Q: What does rev-vdW-DF2 give for CH3CH(CH3)NC(CH3)N adsorbed on Al-terminated θ-CuAl2(001)?
A: The net Bader charge on the adsorbate is -1.75 e, the work function change on adsorption (one adsorbate per 1.46 nm²) is -0.71 eV and the highest harmonic wavenumber of the adsorbate is 3057 cm-1.

Task: estimate the r²SCAN with HSE06 band edges result for As on Ge's site in GeSi3 in P-4m2 (an ordered alloy) (remark: a further charge may be stable; this method missed its lab check).
Answer: highest stable charge 1 e and lowest stable charge 0.00 e

Task: estimate the r²SCAN with HSE06 band edges result for Ni_Hf in monoclinic hafnium(IV) oxide (in the growth that favours it most, with chemical potentials relative to the elements of -1.31 eV for Ni and -9.21 eV for Hf) (remark: not checked against measurements).
Answer: formation energy with Fermi level in mid gap 0.50 eV

Task: estimate the HSE06//r²SCAN+rVV10 result for the reaction OH(surface) + 1/2 Cl2(g) → Cl(surface) + 1/2 O2(g) + 1/2 H2(g) on hydroxylated bixbyite Y₂O₃(111) (3.1 bridging OH nm⁻²) after exchange of 1.0 OH nm⁻² for Cl (1.94 nm² cell) (remark: not checked against measurements).
Answer: mean reaction energy (from zero up to this coverage) 0.55 eV

Task: estimate the harmonic transition-state theory on r²SCAN+rVV10//rev-vdW-DF2 result for the surface dissociation step TiNF₃* + * → TiNF₂* + F* on N/Ti-terminated TiN(100) (remark: the same calculation in rev-vdW-DF2 missed its lab check on barriers).
Answer: log10 of the forward rate constant in s⁻¹ (200 °C) -3.3, log10 of the forward rate constant in s⁻¹ (300 °C) -0.4, log10 of the forward rate constant in s⁻¹ (400 °C) 1.6 and log10 of the backward rate constant in s⁻¹ (300 °C, per site at unit coverages) 5.2

Task: estimate the DFT (PBEsol) result for the band of the C-H stretch of CH3 bonded to N (the highest in wavenumber of 3 such; 3 modes per cell) at the reacting site after the step N-H* + Hf(NMe2)4 → N-Hf(NMe2)3* + HNMe2 on β-Si₃N₄(0001) with 6.0 NH₂/nm² and 6.0 NH/nm² (1.5 nm² cell) (remark: not checked against measurements; the product may have lower forms; rough, from few k-points).
Answer: infrared intensity (per cell, summed over both in-plane directions) 59 km/mol

Task: estimate the RPBE result for In segregant at the Σ3 (112)[1-10] STGB in bcc Mo (one solute atom per 0.73 nm²) (remark: the same calculation in r2SCAN missed its lab check).
Answer: segregation energy from a substitutional site in bulk Mo (negative if bound) (most stable site) -0.21 eV

Task: estimate the HSE06 hybrid DFT result for regular O site near the interface between amorphous InGaZnO₄ and amorphous SiO₂ on top of it (5.6 Å into the amorphous SiO2 from interface 1, total charge +1, reaction: O-H → H on another O, sought towards the channel's middle) (remark: one path at one site in one model; not checked against measurements).
Answer: forward barrier 0.38 eV

Q: What does harmonic transition-state theory on rev-vdW-DF2 give for the reaction AlCl3* + CoCl2* → AlCl4* + CoCl* on Al/Co-terminated CoAl(110) (remark: this method missed its lab check on barriers; a bond is so stretched that an adsorbate may be little more than its pieces; the program warned about an electronic state; only an estimate, as no saddle converged)?
A: The log10 of the backward rate constant in s⁻¹ (300 °C, per site at unit coverages) is -2.6.

Task: estimate the transition-state theory on HSE06-D3(BJ)//r²SCAN+rVV10 result for the reaction O-H* + Ta(NMe2)5 → O-Ta(NMe2)4* + HNMe2 (Ta(NMe2)5 = pentakis(dimethylamido)tantalum) on model native oxide of Cu: Cu₂O(100), bridging OH coverage 5.6 per nm² (1.43 nm² cell, gas at 10 Pa) (remark: r2SCAN+rVV10 missed its lab check on sticking probabilities).
Answer: log10 of the net rate per site in s⁻¹, ignoring competing reactions (150 °C) 4.1, log10 of the net rate per site in s⁻¹, ignoring competing reactions (250 °C) 4.0, log10 of the net rate per site in s⁻¹, ignoring competing reactions (350 °C) 3.6 and log10 of the net rate per site in s⁻¹, ignoring competing reactions (450 °C) 2.8

Task: estimate the harmonic transition-state theory on rev-vdW-DF2 result for the ring-opening step cyclo[CCCHCHCH]* → CCHCHCHC* on Al/Ni-terminated NiAl(110) (remark: this method missed its lab check on barriers).
Answer: log10 of the forward rate constant in s⁻¹ (200 °C) 6.0, log10 of the forward rate constant in s⁻¹ (300 °C) 7.2, log10 of the forward rate constant in s⁻¹ (400 °C) 8.1 and log10 of the backward rate constant in s⁻¹ (300 °C) 6.2

Task: estimate the PBE0-D3(BJ)/SMD//B3LYP-D4 result for the aqueous cleavage of the Si-N bond of Si(CH3)(NH2)2-NHSiH3 (a cluster model of SiCN) by HF (3 further explicit waters, etchant at 1 mol/L, associative path) (remark: this method missed its lab check).
Answer: Gibbs energy of the reactant complex relative to the separated reactants (25 °C) -6.1 kJ/mol, Gibbs energy of the first transition state relative to the separated reactants (Si-O forms, 25 °C) 26.1 kJ/mol, Gibbs energy of the first intermediate relative to the separated reactants (adduct, 25 °C) -1.8 kJ/mol, Gibbs energy of the second transition state relative to the separated reactants (2 H transfers, 25 °C) 10.3 kJ/mol, Gibbs energy of the second intermediate relative to the separated reactants (adduct, 25 °C) -2.3 kJ/mol and Gibbs energy of the third transition state relative to the separated reactants (2 H transfers, 25 °C) -5.4 kJ/mol

Q: What does B2GP-PLYP-D3(BJ)//ωB97X-D3(BJ) give for the gas-phase dissociative ionization e⁻ + TiCl(NMe2) → TiCl + NMe2⁺ + 2 e⁻ (remark: not checked against measurements; a ground state's spin is unsure; the ion is taken intact, though it has a lower isomer)?
A: The thermochemical threshold energy at 0 K is 12.44 eV.

Task: estimate the r²SCAN ΔSCF on HSE06 geometries result for a Si atom (bonded to 3 N at 1.69 to 1.79 Å and 1 Si at 2.53 Å; 1.8 Å from the defect's centre; 6.7 Å into the amorphous Si3N4 from the interface) at an N vacancy (charge -1; 5.8 Å into the amorphous Si3N4 from the interface) in a stack of SiO₂/Si₃N₄ (remark: atoms' shifts narrowly missed their lab check; one small model of the interface; the frozen core made Si's shifts 12% too large in test molecules).
Answer: core-level Si 2p binding-energy shift (relative to the same atom without the defect) -1.48 eV

Q: What does rev-vdW-DF2 give for the band of the Si-H stretch of SiH bonded to three Si (2 modes per cell) at the reacting site before the step H* + H* → H2(g) (at the two atoms of one dimer (Si-H and Si-H)) on otherwise unpassivated Si(001)-2×1 surface (2.4 nm² cell) (remark: not checked against measurements)?
A: The infrared intensity (per cell, field normal to the surface) is 26 km/mol.

Task: estimate the rev-vdW-DF2 result for niobium(IV) oxide in #88.
Answer: highest phonon frequency, without LO-TO splitting 737 cm-1, zero-point energy 0.067 eV/atom and vibrational entropy at 298 K per mole of formula units 54.8 J/(mol K)